Computed values

Within r2SCAN+rVV10, trigonal Sn3SeTe2 in P-3m1 is found to have a calculated energy gap of 0.00 eV.